| compound | space group | system | functional | remark | result |
|---|---|---|---|---|---|
| NiFeTa3 | No. 67 | - | PBEsol | - | density of states within about 0.4 eV of the Fermi energy 0.857 states/eV per atom; spin polarization near the Fermi level -8.27 %; maximum spin magnetic moment on a single atom 1.760 μ_B |
| NbZr2HfSe8 | No. 139 | - | r2SCAN | - | density of states within about 0.4 eV of the Fermi energy 0.623 states/eV per atom |
| PbCu4SiS4Se2 | No. 8 | (001)-plane biaxial strain: -2.4% | PBEsol | - | density of states within about 0.4 eV of the Fermi energy 0.323 states/eV per atom; strain energy per atom 8.287 meV per atom; average of the two in-plane principal stresses (tension taken as positive) -2.807 GPa |
| ordered GeS0.4Se0.8Te0.8 | No. 156 | - | HSE06+D3(BJ) | - | density of states within about 0.4 eV of the Fermi energy 0.342 states/eV per atom |
| Au5Ag5Pt2 | No. 47 | uniaxial [010] strain of -2% | MS-B86bl | - | density of states within about 0.4 eV of the Fermi energy 0.388 states/eV per atom |
| SrCuTeO6 | P-31c | - | r2SCAN | doubtful: the cells may be in different spin or electronic states, so their differences needn't come from the stated change | density of states within about 0.4 eV of the Fermi energy 0.490 states/eV per atom; energy per atom referenced to the P312 atomic arrangement 13.15 meV per atom |
| AlCu5Ni6 | No. 71 | uniaxial [010] strain of +2% | PBEsol | - | density of states within about 0.4 eV of the Fermi energy 1.096 states/eV per atom; strain energy per atom 1.038 meV per atom; stress along the uniaxial loading direction (positive for tension) 1.641 GPa |
| Sc2GeTe | No. 156 | P3m1-ordered, unlike-pair fraction 25% | PBEsol | - | density of states within about 0.4 eV of the Fermi energy 0.516 states/eV per atom; energy per atom referenced to the P63/mmc atomic arrangement 130.8 meV per atom |
| In5BP6 | No. 12 | 15 GPa | r2SCAN | - | density of states within about 0.4 eV of the Fermi energy 0.297 states/eV per atom |
| MnIr | No. 123 | - | r2SCAN+SOC | - | density of states within about 0.4 eV of the Fermi energy 0.962 states/eV per atom; maximum spin magnetic moment on a single atom 3.017 μ_B; largest orbital moment magnitude on any atom 0.077 μ_B |
| Sn3U | No. 123 | (110)-plane biaxial strain: +1.5% | PBEsol | - | density of states within about 0.4 eV of the Fermi energy 1.658 states/eV per atom; strain energy per atom 5.503 meV per atom; average of the two in-plane principal stresses (tension taken as positive) 2.369 GPa |
| ordered VSe1.5Te0.5 | No. 187 | - | PBEsol | - | density of states within about 0.4 eV of the Fermi energy 0.562 states/eV per atom; spin polarization near the Fermi level -22.43 %; maximum spin magnetic moment on a single atom 0.847 μ_B |
| RuMnHf4 | No. 59 | - | r2SCAN | - | density of states within about 0.4 eV of the Fermi energy 0.568 states/eV per atom |
| Sn3Rh2La9 | No. 164 | - | mBEEF | - | density of states within about 0.4 eV of the Fermi energy 0.935 states/eV per atom |
| Ta5MoSi8 | Amm2 | - | TASK | - | density of states within about 0.4 eV of the Fermi energy 0.361 states/eV per atom |
| Au3CuNi2Pt6Ir4 | No. 1 | 6 GPa | r2SCAN | - | density of states within about 0.4 eV of the Fermi energy 1.044 states/eV per atom |
| WMnB | No. 127 | in the MoWB lattice | PBEsol | - | density of states within about 0.4 eV of the Fermi energy 0.765 states/eV per atom; spin polarization near the Fermi level 13.68 %; Hill shear modulus 107.0 GPa; VRH-averaged elastic modulus E 256.1 GPa; elastic constant C11 317.1 GPa; elastic constant C12 76.55 GPa |
| Ni2SiSe4 | No. 227 | - | PBEsol+SOC | - | density of states within about 0.4 eV of the Fermi energy 0.623 states/eV per atom |
| Co3U2Si | No. 194 | biaxially strained by +3.6% in the (0001) plane, cell otherwise fixed | BEEF-vdW | - | density of states within about 0.4 eV of the Fermi energy 1.504 states/eV per atom; spin polarization near the Fermi level 31.38 %; maximum spin magnetic moment on a single atom 1.281 μ_B |
| Al8Ni2Pt3AgIr2 | No. 38 | - | TM | - | density of states within about 0.4 eV of the Fermi energy 0.338 states/eV per atom |
| TiCo2 | I41/amd | - | SOGGA | - | density of states within about 0.4 eV of the Fermi energy 1.110 states/eV per atom; spin polarization near the Fermi level -9.38 %; maximum spin magnetic moment on a single atom 0.166 μ_B |
| Fe5B2Si | No. 140 | 6 GPa | r2SCAN | - | density of states within about 0.4 eV of the Fermi energy 0.572 states/eV per atom; spin polarization near the Fermi level -39.46 %; maximum spin magnetic moment on a single atom 2.434 μ_B |
| InAuAgBa2 | No. 47 | - | PBEsol | - | density of states within about 0.4 eV of the Fermi energy 0.603 states/eV per atom |
| Ir7Ge2Si2 | No. 156 | - | vdW-DF-cx | - | density of states within about 0.4 eV of the Fermi energy 0.565 states/eV per atom |
| Hg5SnS6 | No. 10 | - | PBEsol | - | density of states within about 0.4 eV of the Fermi energy 0.224 states/eV per atom |
| Ga6NSb5 | No. 156 | - | PBEsol | - | density of states within about 0.4 eV of the Fermi energy 0.155 states/eV per atom |
| Sn2AlIn2Mg | No. 72 | - | r2SCAN | doubtful | density of states within about 0.4 eV of the Fermi energy 0.302 states/eV per atom |
| IrCo7Ti8 | No. 139 | 16 GPa | PBEsol | - | density of states within about 0.4 eV of the Fermi energy 1.121 states/eV per atom; spin polarization near the Fermi level 5.28 %; maximum spin magnetic moment on a single atom 0.889 μ_B |
| Ni4Co5WMo2 | No. 25 | 2 GPa | MS2 | - | density of states within about 0.4 eV of the Fermi energy 1.164 states/eV per atom |
| ordered Ti0.8Zr0.2Se2 | No. 164 | - | optPBE-vdW | - | density of states within about 0.4 eV of the Fermi energy 0.375 states/eV per atom |
| Cd4Sn3S7 | Imm2 | - | r2SCAN | - | density of states within about 0.4 eV of the Fermi energy 0.082 states/eV per atom |
| ZnPdCo2Sc4 | No. 166 | ferromagnetic order | r2SCAN | - | density of states within about 0.4 eV of the Fermi energy 0.542 states/eV per atom; spin polarization near the Fermi level 8.75 %; maximum spin magnetic moment on a single atom 1.281 μ_B |